When a H interstitial defect (H(i)) in tetragonal Ag2HgSiTe4 (I-42m) is calculated with r²SCAN, against HSE06's band edges, the EC − ED is 0.13 eV, the distance of the deepest charge transition level from the closer band edge is 0.13 eV, the acceptor ionization energy is 0.51 eV and the ΔE_form(H_i, q = +1) at the VBM is 1.08 eV.
When a Zn interstitial defect (Zn(i)) in rhombohedral Ga7Te10 (R32) is calculated with r²SCAN+rVV10, against HSE06's band edges, the EC − ED is 0.63 eV and the distance of the deepest charge transition level from the closer band edge is 0.63 eV.
When a substitutional Ni impurity at the Ge site (Ni(Ge)) in orthorhombic strontium orthogermanate (Pna21) is calculated with r²SCAN, against HSE06's band edges, the EC − ED is 4.21 eV, the acceptor ionization energy is 2.19 eV and the distance of the deepest charge transition level from the closer band edge is 2.19 eV.
When a substitutional Sn impurity at the S site (Sn(S)) in rhombohedral Cd5SeS4 (R3m) is calculated with r²SCAN+rVV10, against HSE06's band edges, the EC − ED is 0.73 eV, the acceptor ionization energy is 1.50 eV and the distance of the deepest charge transition level from the closer band edge is 0.73 eV.
When a Cl interstitial defect (Cl(i)) in cubic indium oxide is calculated with r²SCAN, against HSE06's band edges, the EC − ED is 0.88 eV, the acceptor ionization energy is 1.81 eV and the distance of the deepest charge transition level from the closer band edge is 0.88 eV.
We ran r²SCAN, against HSE06's band edges on a Cl interstitial defect (Cl(i)) in tetragonal germanium disulfide (I-42d) and found that its EC − ED is 1.70 eV, its acceptor ionization energy is 2.12 eV and its distance of the deepest charge transition level from the closer band edge is 1.70 eV.
When a Na interstitial defect (Na(i)) in tetragonal CuHg2AlS4 (I-4) is calculated with a hydrogen-like model (on r²SCAN's band mass) (remark: a hydrogen-like estimate), the EC − ED is 0.01 eV and the distance of the deepest charge transition level from the closer band edge is 0.01 eV.
When a Mg interstitial defect (Mg(i)) in rock-salt lead selenide is calculated with a hydrogen-like model (on r²SCAN+rVV10's band mass) (remark: a hydrogen-like estimate), the EC − ED is 0.00 eV and the distance of the deepest charge transition level from the closer band edge is 0.00 eV.
We ran r²SCAN, against HSE06's band edges on a substitutional Lu impurity at the Ti site (Lu(Ti)) in monoclinic Sr2Ti3O8 (C2/m) and found that its EC − ED is 3.50 eV, its acceptor ionization energy is 1.07 eV and its distance of the deepest charge transition level from the closer band edge is 1.07 eV.
When a substitutional Na impurity at the In site (Na(In)) in rhombohedral In6MoO12 (R-3) is calculated with r²SCAN, against HSE06's band edges, the EC − ED is 2.16 eV, the acceptor ionization energy is 1.51 eV and the distance of the deepest charge transition level from the closer band edge is 1.51 eV.
When a Se interstitial defect (Se(i)) in wurtzite zinc oxide (P63mc) is calculated with r²SCAN, against HSE06's band edges, the EC − ED is 1.50 eV and the distance of the deepest charge transition level from the closer band edge is 1.03 eV.
When Mn on Fe's site in marcasite FeTe2 (Pnnm) is calculated with r²SCAN, against HSE06's band edges, the EC − ED is 0.83 eV, the distance of the deepest charge transition level from the closer band edge is 0.37 eV, the acceptor ionization energy is 0.72 eV, the classical capture barrier is 1.00 eV and the acceptor-related emission peak energy is 0.62 eV.
We ran r²SCAN, against HSE06's band edges on a Cu interstitial defect (Cu(i)) in orthorhombic disilicon dinitride oxide (Cmc21) and found that its EC − ED is 1.94 eV, its acceptor ionization energy is 4.67 eV and its distance of the deepest charge transition level from the closer band edge is 1.94 eV.
When a substitutional P impurity at the Se site (P(Se)) in cubic Zn8Se7S (F-43m) is calculated with r²SCAN, against HSE06's band edges, the EC − ED is 2.25 eV, the acceptor ionization energy is 0.26 eV and the distance of the deepest charge transition level from the closer band edge is 0.26 eV.
We ran a hydrogen-like model (on r²SCAN's band mass) on interstitial Na in AgCuCdGeSe4 (I-4) (remark: a hydrogen-like estimate) and found that its EC − ED is 0.01 eV and its distance of the deepest charge transition level from the closer band edge is 0.01 eV.
When a substitutional Ge impurity at the S site (Ge(S)) in rhombohedral Zn3BeS4 (R3m) is calculated with r²SCAN, against HSE06's band edges, the EC − ED is 2.80 eV, the acceptor ionization energy is 2.06 eV and the distance of the deepest charge transition level from the closer band edge is 1.77 eV.
When a Li interstitial defect (Li(i)) in tetragonal Al2BiP (I-42d) is calculated with a hydrogen-like model (on r²SCAN+rVV10's band mass) (remark: a hydrogen-like estimate), the EC − ED is 0.03 eV and the distance of the deepest charge transition level from the closer band edge is 0.03 eV.
When a Ni interstitial defect (Ni(i)) in monoclinic ZrSi2O6 (C2/c) is calculated with r²SCAN, against HSE06's band edges, the EC − ED is 2.10 eV, the acceptor ionization energy is 6.21 eV and the distance of the deepest charge transition level from the closer band edge is 3.28 eV.
We ran a hydrogen-like model (on r²SCAN+rVV10's band mass) on a Zn interstitial defect (Zn(i)) in tetragonal MgHg2CdS4 (I-42m) (remark: a hydrogen-like estimate) and found that its EC − ED is 0.01 eV and its distance of the deepest charge transition level from the closer band edge is 0.05 eV.
We ran r²SCAN, against HSE06's band edges on Ru on W's site in triclinic WO3 (P-1) and found that its EC − ED is 1.71 eV, its acceptor ionization energy is 1.65 eV and its distance of the deepest charge transition level from the closer band edge is 1.32 eV.
When interstitial Cl in galena (PbS) (Fm-3m) is calculated with r²SCAN+rVV10, against HSE06's band edges, the EC − ED is 0.33 eV, the acceptor ionization energy is 0.48 eV and the distance of the deepest charge transition level from the closer band edge is 0.33 eV.
We ran r²SCAN, against HSE06's band edges on a substitutional Cr impurity at the Ti site (Cr(Ti)) in monoclinic Ti9SnO20 (C2/m) and found that its EC − ED is 2.23 eV, its acceptor ionization energy is 1.44 eV and its distance of the deepest charge transition level from the closer band edge is 1.44 eV.
When a substitutional Fe impurity at the Al site (Fe(Al)) in mullite-type Bi2Al4O9 is calculated with r²SCAN, against HSE06's band edges, the EC − ED is 3.36 eV, the acceptor ionization energy is 3.67 eV and the distance of the deepest charge transition level from the closer band edge is 0.73 eV.
When a substitutional Ga impurity at the P site (Ga(P)) in tetragonal cadmium diphosphide is calculated with r²SCAN, against HSE06's band edges, the EC − ED is 1.68 eV, the acceptor ionization energy is 1.21 eV, the distance of the deepest charge transition level from the closer band edge is 0.93 eV, the defect PL peak position is 1.03 eV and the classical capture barrier is 1.46 eV.
When a C interstitial defect (C(i)) in tetragonal HZO (P-4m2) is calculated with r²SCAN, against HSE06's band edges, the EC − ED is 2.08 eV and the distance of the deepest charge transition level from the closer band edge is 2.56 eV.
When a P interstitial defect (P(i)) in pyrochlore scandium disilicate (Fd-3m) is calculated with r²SCAN, against HSE06's band edges, the EC − ED is 1.26 eV, the acceptor ionization energy is 4.41 eV and the distance of the deepest charge transition level from the closer band edge is 2.27 eV.
When a Ni interstitial defect (Ni(i)) in tetragonal MgCdSi2P4 (I-4) is calculated with r²SCAN, against HSE06's band edges, the EC − ED is 1.52 eV and the distance of the deepest charge transition level from the closer band edge is 0.59 eV.
When a S interstitial defect (S(i)) in triclinic InGa3O6 (P-1) is calculated with r²SCAN, against HSE06's band edges, the EC − ED is 1.66 eV, the acceptor ionization energy is 3.69 eV and the distance of the deepest charge transition level from the closer band edge is 1.66 eV.
We ran r²SCAN, against HSE06's band edges on a P interstitial defect (P(i)) in cubic Sm3Cu3Sb4 (I-43d) (remark: 4f levels left out) and found that its EC − ED is 0.11 eV, its acceptor ionization energy is 0.44 eV and its distance of the deepest charge transition level from the closer band edge is 0.11 eV.
We ran r²SCAN, against HSE06's band edges on a substitutional Ge impurity at the Sc site (Ge(Sc)) in wolframite-type scandium niobate and found that its EC − ED is 1.05 eV, its acceptor ionization energy is 4.08 eV and its distance of the deepest charge transition level from the closer band edge is 1.05 eV.
We ran r²SCAN, against HSE06's band edges on a substitutional Zr impurity at the Nb site (Zr(Nb)) in monoclinic GeNb2O6 (C2/c) and found that its EC − ED is 1.87 eV, its distance of the deepest charge transition level from the closer band edge is 0.86 eV, its acceptor ionization energy is 0.86 eV, its classical capture barrier is 0.33 eV and its acceptor-related emission peak energy is 1.05 eV.
When interstitial N in InTa7O19 (P-6c2) is calculated with r²SCAN, against HSE06's band edges, the EC − ED is 1.02 eV, the acceptor ionization energy is 2.62 eV and the distance of the deepest charge transition level from the closer band edge is 1.56 eV.